First-principles data

Compound; Symmetry; Method; Bulk modulus (Reuss bound) at 300 K calculated with r²SCAN [GPa]; measured
cubic dimagnesium silicate (Mg2SiO4); Fd-3m, cubic; r2SCAN, Reuss's bound at 300 K; 183.2; bulk modulus 182 GPa (ringwoodite (γ, spinel), 300 K)
monoclinic ordered Sc0.25Al0.75N; Cm, monoclinic; r2SCAN, Reuss's bound at 300 K; 181.0; -
rock-salt TiC; Fm-3m; r2SCAN, Reuss's bound at 300 K; 253.9; bulk modulus 242 GPa (cubic, polycrystal, 293 K)
hexagonal Ni3MgSi2; P6_3/mmc, hexagonal; r2SCAN, Reuss's bound at 300 K; 112.3; -
rhombohedral YLiS2; R-3m, rhombohedral; r2SCAN+rVV10, Reuss's bound at 300 K; 47.5; -
Sc2GeN; P63/mmc; r2SCAN+rVV10, Reuss's bound at 300 K; 127.9; -